BaThP2O8 in C2/c, Sn substituting for P, 1 in 8 | HSE06 | lattice parameter a: 13.13 Å | unit cell dimension b: 5.626 Å | lattice parameter c: 9.674 Å | mean dopant-site bond length (CN = 4): 1.947 Å | per-atom volume change ΔV/V0: 4.243 %
monoclinic Al7Cu2Sc3 in C2/m | r2SCAN | lattice parameter a: 9.198 Å | unit cell dimension b: 5.310 Å | lattice parameter c: 8.784 Å
TaMoCo5Pt in Amm2, Zr substituting for Ta, 16.7% Zr | PBEsol | lattice parameter a: 4.145 Å | unit cell dimension b: 5.261 Å | lattice parameter c: 8.878 Å | mean dopant-site bond length (CN = 12): 2.633 Å | per-atom volume change ΔV/V0: 0.469 %
orthorhombic VHfGe in Fmmm | r2SCAN | lattice parameter a: 5.233 Å | unit cell dimension b: 5.234 Å | lattice parameter c: 14.36 Å | density ρ: 10.20 g/cc | average nearest-neighbor distance: 2.643 Å | average distance between Ge and its 9 nearest neighbours: 2.675 Å
hexagonal BeNaP in P-6m2 | r2SCAN | lattice parameter a: 3.664 Å | lattice parameter c: 4.457 Å
orthorhombic ordered HgS0.25Se0.75 in Pmn21 | r2SCAN | lattice parameter a: 8.639 Å | unit cell dimension b: 7.496 Å | lattice parameter c: 7.085 Å
tetragonal Ni2DyGe2 in I4/mmm, silicon-on-germanium substitution, x_Si = 25% | PBEsol | lattice parameter a: 4.005 Å | lattice parameter c: 9.584 Å | mean dopant-site bond length (CN = 5): 2.292 Å | per-atom volume change ΔV/V0: -1.893 %
rhombohedral PtMn3Nb2 in R-3m | r2SCAN | lattice parameter a: 4.732 Å | lattice parameter c: 12.82 Å
HfZrBiSb, (11-20) film, about 10 Å thick | PBEsol | lattice parameter a: 7.113 Å | unit cell dimension b: 13.51 Å | average nearest-neighbor distance: 2.814 Å | thickness excluding van der Waals radii: 8.766 Å
SnSi6C4Ge3 in Cm | r2SCAN | lattice parameter a: 6.026 Å | unit cell dimension b: 3.479 Å | lattice parameter c: 20.61 Å
K2TlVSe4 in I-42m | r2SCAN | lattice parameter a: 7.942 Å | lattice parameter c: 7.768 Å | density ρ: 4.402 g/cc | average nearest-neighbor distance: 2.638 Å | shortest nearest-neighbor distance: 2.290 Å
tetragonal V5Se4 in I4/m, lanthanum-on-vanadium substitution (12-fold site), on 1 of 15 sublattice sites | r2SCAN | lattice parameter a: 9.486 Å | lattice parameter c: 3.334 Å | mean dopant-site bond length (CN = 12): 2.823 Å | per-atom volume change ΔV/V0: 4.604 %
orthorhombic chromium sulfide chloride (CrSCl) in Pmmn | r²SCAN+rVV10 | lattice parameter a: 3.433 Å | unit cell dimension b: 4.764 Å | lattice parameter c: 7.310 Å
cubic potassium metaantimonate (KSbO3) in Fd-3m, titanium-on-antimony substitution, on 1 of 8 sublattice sites | r2SCAN | lattice parameter a: 10.49 Å | mean dopant-site bond length (CN = 6): 1.967 Å | per-atom volume change ΔV/V0: -0.067 %
Ir4CuAl5 in P4/mmm, Au substituting for Cu, 1 in 4 | r2SCAN | lattice parameter a: 2.968 Å | lattice parameter c: 15.29 Å | mean dopant-site bond length (CN = 8): 2.642 Å | per-atom volume change ΔV/V0: 1.213 %
rhombohedral Al3Ga3InSb7 in R3m, selenium-on-antimony substitution (site 6 of 7), on 1 of 28 sublattice sites | r2SCAN | lattice parameter a: 4.405 Å | lattice parameter c: 74.95 Å | mean dopant-site bond length (CN = 4): 2.644 Å | per-atom volume change ΔV/V0: -0.031 %
orthorhombic TeSO4 in Ima2 | r2SCAN | lattice parameter a: 6.573 Å | unit cell dimension b: 12.23 Å | lattice parameter c: 4.443 Å | density ρ: 4.159 g/cc | average nearest-neighbor distance: 1.660 Å | average distance between S and its 3 nearest neighbours: 1.547 Å
2H-gallium arsenide, platinum-on-gallium substitution, x_Pt = 2.78% | r2SCAN | lattice parameter a: 3.987 Å | lattice parameter c: 6.604 Å | mean dopant-site bond length (CN = 4): 2.421 Å | per-atom volume change ΔV/V0: -0.069 %
orthorhombic Ag2MgTeSe4 in Imma, copper-on-magnesium substitution, on 1 of 4 sublattice sites | r2SCAN | lattice parameter a: 7.909 Å | unit cell dimension b: 7.959 Å | lattice parameter c: 11.30 Å | mean dopant-site bond length (CN = 6): 2.699 Å | per-atom volume change ΔV/V0: -0.824 %
CrZrTaC3 in Imm2 | r2SCAN | lattice parameter a: 3.184 Å | unit cell dimension b: 4.507 Å | lattice parameter c: 9.401 Å | density ρ: 8.869 g/cc | average nearest-neighbor distance: 2.200 Å | shortest nearest-neighbor distance: 2.177 Å
cubic gold (Au) in Im-3m | r2SCAN | lattice parameter a: 3.279 Å | density ρ: 18.55 g/cc | average nearest-neighbor distance: 2.840 Å | shortest nearest-neighbor distance: 2.840 Å; vs expt.: Au (Fm-3m): density 19.32 g/cm³ (cast)
tetragonal CuTa4Te4Se4 in I-4m2, niobium-on-tantalum substitution, on 1 of 8 sublattice sites | PBEsol | lattice parameter a: 7.578 Å | lattice parameter c: 10.75 Å | mean dopant-site bond length (CN = 3): 2.551 Å | per-atom volume change ΔV/V0: 0.099 %
hexagonal Cr2W2CN3 in P-6m2, molybdenum-on-tungsten substitution, x_Mo = 12.5% | r2SCAN | lattice parameter a: 2.792 Å | lattice parameter c: 10.90 Å | mean dopant-site bond length (CN = 6): 2.166 Å | per-atom volume change ΔV/V0: -0.131 %
LaAu2AgAl2 in P-3m1 | r2SCAN | lattice parameter a: 4.433 Å | lattice parameter c: 7.240 Å | density ρ: 9.363 g/cc | average nearest-neighbor distance: 2.742 Å | shortest nearest-neighbor distance: 2.591 Å
trigonal CuAg2Co5 in P3m1, cadmium-on-silver substitution (next to 6 Ag and 6 Co), x_Cd = 25% | PBEsol | lattice parameter a: 2.597 Å | lattice parameter c: 16.91 Å | mean dopant-site bond length (CN = 12): 2.693 Å | per-atom volume change ΔV/V0: 0.871 %
monoclinic Zr6N5 in C2/m, fluorine-on-nitrogen substitution (site 1 of 3), on 1 of 15 sublattice sites | r2SCAN | lattice parameter a: 5.610 Å | unit cell dimension b: 9.781 Å | lattice parameter c: 5.639 Å | mean dopant-site bond length (CN = 6): 2.452 Å | per-atom volume change ΔV/V0: 0.622 %
Hf2TiS2Se4 in P-3m1, Nb substituting for Hf, 1 in 8 | r²SCAN+D3(BJ) | lattice parameter a: 3.622 Å | lattice parameter c: 18.04 Å | mean dopant-site bond length (CN = 6): 2.608 Å | per-atom volume change ΔV/V0: -1.460 %
orthorhombic Bi2OS2 in Cmme, phosphorus-on-sulfur substitution (4-fold site), on 1 of 12 sublattice sites | rVV10 | lattice parameter a: 5.672 Å | unit cell dimension b: 5.658 Å | lattice parameter c: 14.16 Å | mean dopant-site bond length (CN = 4): 2.869 Å | per-atom volume change ΔV/V0: -0.151 %
orthorhombic GaCu2CaGe in Imm2 | r2SCAN | lattice parameter a: 4.038 Å | unit cell dimension b: 4.118 Å | lattice parameter c: 10.44 Å | density ρ: 5.921 g/cc | average nearest-neighbor distance: 2.555 Å | shortest nearest-neighbor distance: 2.380 Å
tetragonal Ga4InAu3Ca2 in P-4m2 | r2SCAN | lattice parameter a: 4.299 Å | lattice parameter c: 11.24 Å | density ρ: 8.512 g/cc | average nearest-neighbor distance: 2.717 Å | average distance between Ga and its 4 nearest neighbours: 2.631 Å
cubic manganese (Mn) in Fm-3m, substitutional chromium, on 1 of 27 sublattice sites | r2SCAN | lattice parameter a: 3.475 Å | mean dopant-site bond length (CN = 12): 2.483 Å | per-atom volume change ΔV/V0: 0.409 %
monoclinic ordered In0.5Al0.5S in C2/m | PBEsol | lattice parameter a: 10.35 Å | unit cell dimension b: 5.792 Å | lattice parameter c: 6.595 Å | density ρ: 3.467 g/cc | average nearest-neighbor distance: 2.364 Å | lattice parameter β (conventional cell): 93.26 degrees